Computed values

When an O atom (bonded to 1 In, 1 Ga and 2 Zn; to 1 In, 1 Ga and 1 Zn without the defect; 3.87 Å from the defect) at an O vacancy (charge +2; the missing O was bonded to 2 Ga and 2 Zn; nearest metals Ga at 2.1 Å, Zn at 2.2 Å, Zn at 2.3 Å, Ga at 2.3 Å and In at 3.4 Å) in melt-quenched amorphous InGaZnO₄ (quench rate 3 K/ps) is calculated with DFT (r2SCAN) (remark: not checked against measurements; a learned potential made the glass; without the cell's charged background, about 0.2 eV higher per unit of positive charge; with the core hole its sign may differ), the O 1s binding energy shift without final-state effects, relative to the O average in the defect-free film is 0.51 eV and the defect-induced initial-state shift in the O 1s binding energy of the same atom is 0.93 eV.

When the polar Pca2₁ phase of ZrO₂ with 3.12 cat.% Mg and compensating vacancies on 1.56% of O sites ((111) film at -2% biaxial strain, one quasi-random Zr31MgO63 cell, uniform polarization reversal with the polar and spacer layers swapping roles) is calculated with DFT (LDA) (remark: the same calculation in r2SCAN+rVV10 missed its lab check; real films switch at far lower fields), the intrinsic E_c from the steepest slope of the path (forward) is 10.2 MV/cm and the ideal coercive field from the steepest point of the switching energy profile, backward is 8.2 MV/cm.

We ran TASK on H_i near the a-HfO₂/a-In₃GaZn₂O₈ interface (0.6 Å into the amorphous HfO2 from interface 1, bonded to 1 O at charge +1, bonded to 2 Hf + 1 Zn at charge -1) (remark: one site in one model; the same calculation in HSE06 missed its lab check) and found that its effective correlation energy U_eff at charge state 0 is -4.09 eV.

When an O atom (in Cl2MoO; bonded to Mo, and to W of the surface) of the adsorbed product of the step MoO2Cl2 → MoOCl2* + O* on adsorbate-free W(110) (coverage 0.88 per nm²) is calculated with PBEsol ΔSCF on r2SCAN+rVV10 geometries (remark: its lab check passed, but had no case like this; the product may have lower forms), the O 1s XPS peak position on a Fermi-referenced binding-energy scale calibrated with one measured line is 530.25 eV.

When ZnEt2 adsorbed on fluorinated monoclinic HfO2(-111), with 18.3 F per nm² (coverage 0.76 per nm², intact) is calculated with RPA+rSE@PBEsol//r2SCAN+rVV10 (remark: not checked against measurements; the surface is metastable, as it has a lower form; a bond of the surface opens), the ΔE_ads (negative means binding) is -0.64 eV.

When a C atom (in C7H11HfO2; bonded to 3 H and C) of the adsorbed product of the step O-Hf(MeCp)2(OMe)* + H2O → O-Hf(MeCp)(OH)(OMe)* + MeCpH (earlier: Hf(MeCp)2Me(OMe) binds at O-H and loses Me as CH4) on α-cristobalite SiO₂(101) slab with single (Q3) silanols at a coverage of 4.9 nm⁻² (coverage 0.61 per nm²) is calculated with HSE06 ΔSCF on r2SCAN+rVV10 geometries (remark: not checked against measurements; the product may have lower forms), the core-level C 1s binding-energy shift (relative to C bonded to 3 H and C in gaseous Hf(MeCp)2Me(OMe)) is 0.24 eV.

When polar orthorhombic (Pca21) ZrO2 with Gd on 6.25% of the cation sites and Nb on 6.25% of the cation sites (stress-free, one quasi-random Zr28Gd2Nb2O64 cell, single domain, axis 1 the long one and 3 along the polarization as counted from fluorite) is calculated with DFT (LDA) (remark: not checked against measurements), the 33 component of the piezoelectric stress tensor e is -1.88 C/m², the 31 component of the piezoelectric stress tensor e is -1.33 C/m², the 32 component of the piezoelectric stress tensor e is -1.76 C/m², the 15 component of the piezoelectric stress tensor e is -0.18 C/m² and the 24 component of the piezoelectric stress tensor e is 0.84 C/m².

We ran DFT (r2SCAN) on Cu interstitial at the (111) CTB in SeZn [F4̄3m] (a rotation twin, charge +1) (remark: not checked against measurements) and found that its minimum segregation energy over sites in the planar fault, for the side of the polar fault on which the defect has the lower energy, negative if bound to the fault is -0.001 eV and its minimum segregation energy over sites near the planar fault, for the side of the polar fault on which the defect has the lower energy, negative if bound to the fault is -0.004 eV.

When an isolated pair of neutral V and Au atoms (lowest electronic state found, head-on collision, by centre-of-mass energy) is calculated with scalar-relativistic MP2 (remark: not checked against measurements), the minimum interatomic separation R_min in a collision at 1 eV is 1.845 angstrom, the minimum interatomic separation R_min in a collision at 3 eV is 1.750 angstrom, the minimum interatomic separation R_min in a collision at 30 eV is 1.342 angstrom, the minimum interatomic separation R_min in a collision at 100 eV is 1.089 angstrom, the minimum interatomic separation R_min in a collision at 300 eV is 0.864 angstrom and the minimum interatomic separation R_min in a collision at 1000 eV is 0.644 angstrom.

We ran LAK on r2SCAN geometries on an In atom (bonded to 6 O at 2.17 to 2.29 Å) in amorphous oxide with a metal composition of In:Ga:Zn = 3:2:1 (defect-free, quenched sample 1) (remark: such values missed their lab check, which had only other elements; a learned potential made the glass; the sign means little, as η is near 1) and found that its QCC C_Q for In-115 is 79 MHz.

We ran r2SCAN+rVV10 on the (112̄0)-plane 180° domain wall of wz-Ga₀.₈₇₅Sc₀.₁₂₅N (the armchair inversion boundary, one random arrangement of 240 sites) and found that its average length of the bonds formed by Ga within a ferroelectric domain is 1.951 angstrom, its average length of the bonds formed by Sc within a ferroelectric domain is 2.064 angstrom, its avg. Ga bond length, DW region is 1.946 angstrom and its avg. Sc bond length, DW region is 2.060 angstrom.

When Si(100)-(2×1) with one Cl on each dimer atom and adsorbed CH₂F₂ (coverage 0.85 per nm², intact) is calculated with r2SCAN+rVV10, the energy cost of deforming the surface to its adsorbed geometry is 0.00 eV, the E(adsorbate in adsorbed geometry) − E(relaxed free adsorbate) is 0.00 eV, the interaction energy (E_int) of the distorted fragments, adsorbate and surface is -0.19 eV, the adsorption energy contribution from nonlocal vdW correlation is -0.11 eV, the zero-point vibrational energy difference upon adsorption is 0.02 eV and the ω_max of the adsorbate (harmonic) is 3112 cm⁻¹.

When atomic H adsorbed on Mo(110) precovered with 7.1 Cl per nm² (1.12 nm² cell) is calculated with rev-vdW-DF2, the shortest H–Mo bond length between adsorbate and surface is 1.90 angstrom.

We ran r2SCAN+rVV10 on Ta(NMe2)5 adsorbed on hydroxylated α-Al2O3(0001), with 15.3 bridging OH per nm² (coverage 0.73 per nm², intact) (remark: not checked against measurements) and found that its ΔE_ads (negative means binding) is -0.90 eV.

When SnO₂:Mo (P42/mnm, 2.08% of Sn sites, [Mo] = 5.7×10²⁰ cm⁻³) (periodic array of neutral dopants, at the undoped r2SCAN lattice, no spin-orbit coupling) is calculated with TASK on r2SCAN geometries (remark: not checked against measurements), the mean energy of the second-lowest minority-spin Mo d level in the conduction band (above the valence band edge) is 5.09 eV, the bottom of the second-lowest minority-spin Mo d level in the conduction band (above the valence band edge) is 4.96 eV, the top of the second-lowest minority-spin Mo d level in the conduction band (above the valence band edge) is 5.23 eV, the filling of the second-lowest minority-spin Mo d level in the conduction band is 0.0 % and the share on Mo of the second-lowest minority-spin Mo d level in the conduction band is 53 %.

We ran transition-state theory with Eckart tunneling on PBE0-D3(BJ)//ωB97X-D3(BJ) on the addition channel of the gas-phase WOF₄ + SiH₄ reaction leading to W(SiH₃)(OH)F₄ (remark: not checked against measurements; may be far slower at low pressure) and found that its log10 of the high-pressure-limit rate constant (cm³ molecule⁻¹ s⁻¹) at 100 °C is -39.5, its log10 of the high-pressure-limit rate constant (cm³ molecule⁻¹ s⁻¹) at 200 °C is -34.0, its log10 of the high-pressure-limit rate constant (cm³ molecule⁻¹ s⁻¹) at 300 °C is -30.3 and its log10 of the high-pressure-limit rate constant (cm³ molecule⁻¹ s⁻¹) at 400 °C is -27.6.

We ran transition-state theory on optB88-vdW//r2SCAN+rVV10 on methoxo(methyl)bis(methylcyclopentadienyl)hafnium adsorbed on a full inhibitor layer of acetylacetone (enol) (bound by Hacac → C5H7O2* + ½ H2; 2.5 per nm²), less one molecule per cell, on clean ruthenium (0001) surface (1.57 nm² cell) (remark: not checked against measurements; with estimated vibrations) and found that its Arrhenius parameter E_a of molecular desorption at 250 °C is 1.15 eV, its log10 of the first-order rate constant for molecular desorption in s⁻¹ at 150 °C is 5.0, its log10 of the first-order rate constant for molecular desorption in s⁻¹ at 250 °C is 7.7 and its log10 of the first-order rate constant for molecular desorption in s⁻¹ at 350 °C is 9.4.

We ran HSE06 on r2SCAN geometries on an O atom (bonded to 4 In at 2.11 to 2.30 Å) in amorphous In-Ga-Zn oxide (In:Ga:Zn = 3:1:2) (defect-free, quenched sample 5) (remark: such values missed their lab check; a learned potential made the glass) and found that its ¹⁷O QCC (C_Q) is -3.13 MHz.

When an isolated Mo adatom on Co(101̄0) is calculated with RPBE (remark: the same calculation in r2SCAN+rVV10 missed its lab check on barriers; the saddle is unconfirmed; functionals disagree on its spin), the surface migration energy by the hopping mechanism, easiest direction is 0.246 eV.

We ran r2SCAN ΔSCF on r2SCAN+rVV10 geometries on a surface Ga atom (bonded to 2 O and 3 F; 1.2 Å below the surface's top heavy atom; one of 4 alike) of fluorinated β-Ga2O3(010), with 2.9 terminal F and 8.7 bridging F per nm² (remark: its lab check passed, but had no case like this; the surface is metastable, as it has a lower form) and found that its XPS chemical shift of Ga 2p3/2 from the substrate component is 1.01 eV, its Ga 2p3/2 XPS shift due to initial-state effects, measured from the substrate's own peak is 0.51 eV and its final-state term of ΔE_B(Ga 2p3/2) relative to the substrate peak is 0.50 eV.

When tricarbonyl(trimethylenemethane)ruthenium adsorbed on a full inhibitor layer of CF3COOH (bound by CF3COOH + NH2* → C2O2F3* + NH3; 3.4 per nm²), less one molecule per cell, on a-Si₃N₄ with 4.3 NH₂/nm² and 4.3 NH/nm² (1.16 nm² cell) is calculated with rev-vdW-DF2//r2SCAN+rVV10 (remark: not checked against measurements; one patch of a glass that a learned potential made; the slab has a lower form), the adsorption energy of the intact molecule, negative when bound is -0.60 eV.

When the gas-phase dissociation SiF2(NHtBu)⁺ → SiF(NHtBu)⁺ + F is calculated with ωB97M-V//ωB97X-D3(BJ) (remark: not checked against measurements), the dissociation energy at 0 K is 6.19 eV.

We ran rev-vdW-DF2//r2SCAN+rVV10 on the etch step CH3Cl(g) → CH3 (on 1 Ge) + Cl (on 1 Ge) (CH3Cl breaking its C-Cl bond) on p(2×2) asymmetric-dimer reconstruction of bare Ge(100) (1.28 nm² cell) (remark: not checked against measurements) and found that its adsorption energy E_ads prior to reaction, with negative values for exothermic adsorption is -0.43 eV and its ΔE_rxn (separated reactants → product) is -2.00 eV.

When CH₃ on Al/Ni-terminated NiAl(110) with 7.5 preadsorbed Cl atoms/nm² (0.94 nm² cell) is calculated with rev-vdW-DF2 (remark: this method missed its lab check on clean surfaces), the binding energy to the surface (negative if bound) is -1.88 eV and the ΔΔE_ads vs. clean surface (positive = weaker binding) is -0.20 eV.

When a free-standing (-111) film of 5 cation layers cut from monoclinic (P21/c) Hf0.5Zr0.5O2 (Hf and Zr in alternate planes, with 4 HF taken up on each face per 44 Å² cell) is calculated with r2SCAN+rVV10 (remark: the same calculation in HSE06 missed its lab check; sensitive to the arrangement of H; the k-mesh can miss a band edge), the ionisation potential from the bulk valence band maximum at the higher-vacuum-level face is 6.79 eV and the ionisation energy from the bulk band edge (face with the lower vacuum level) is 6.68 eV.

When an O atom (bonded to 1 In, 1 Ga and 2 Zn; 3.52 Å from the defect) at an O vacancy (charge +2; the missing O was bonded to 3 In and 1 Ga; nearest metals In at 2.0 Å, In at 2.4 Å, In at 2.7 Å, Ga at 2.9 Å and In at 3.2 Å) in amorphous oxide with a metal composition of In:Ga:Zn = 4:2:3 is calculated with HSE06 on r2SCAN geometries (remark: such values missed their lab check; a learned potential made the glass), the ¹⁷O QCC (C_Q) is -2.83 MHz.

We ran RPBE on NTa [P6̄m2] (WC-type structure, in shear on (0001) along [2-1-10], other stresses relaxed) (remark: the same calculation in r2SCAN missed its lab check; in r2SCAN an instability sets in before the peak) and found that its theoretical shear strength at the first true-stress peak is 34.7 GPa.

We ran RPBE on rescaled r2SCAN geometries on the substitutional Cl-S pair (both on Cu sites) in Cu [Fm3̄m] (108-site supercell, 3.39 Å apart, on lattice sites 3.57 Å apart, sharing 4 host neighbours) (remark: the same calculation in r2SCAN missed its lab check on indium's pairs in Cu and Ag; the interaction reaches far, so further shells and periodic images may matter) and found that its E_bind (> 0 attractive, < 0 repulsive) is 0.195 eV.

We ran optB88-vdW//rev-vdW-DF2 on cleavage of iodine from surface-bound SiI₃OH, with SiI₂OH and I both staying adsorbed, on tetragonal MoSi₂(112) terminated by silicon (remark: not checked against measurements) and found that its reaction energy E_rxn, non-interacting separate adsorbates is -1.48 eV.

When Mo on In's site in zinc-blende InP [F-43m] (charge +1, 2 unpaired electrons) is calculated with DFT-PBEsol, the direction-independent on-site spring constant k of molybdenum is 16.0 eV/Å².

We ran r2SCAN+rVV10 with PBEsol's Born charges and ε∞ on perovskite CaTiO3 with 4 Y for Ca and 4 Al for Ti in 8 formula units (one quasi-random cell, stress-free, space group P1, pseudocubic axes a ≤ b ≤ c, single domain at 0 K and fixed strain) (remark: this method missed its lab check; the perovskite cell's tilts and polarity may come from its cation order; the cell is polar, so this may be a frozen ferroelectric's response; r2SCAN+rVV10 overestimates undoped CaTiO3's permittivity) and found that its secant permittivity along a between ±1 MV/cm is 35.8, its P_ind at 1 MV/cm along the less polarizable of +a and −a is 3.06 μC cm⁻², its a-axis stored energy density U at 1 MV/cm for the stiffer polarity is 1.51 J/cm³, its induced dipole moment per unit volume along a at 1 MV/cm (softer bias polarity) is 3.10 μC cm⁻² and its volumetric energy density on charging to 1 MV cm⁻¹ in the dielectrically softer sense along a is 1.54 J/cm³.

When O diffusion in bulk fcc Rh is calculated with DFT-PBEsol (remark: the same calculation in r2SCAN missed its lab check), the energy of O in the substitutional position above its ground-state configuration there is 0.25 eV and the energy of interstitial O above the most favourable O configuration there is 0.00 eV.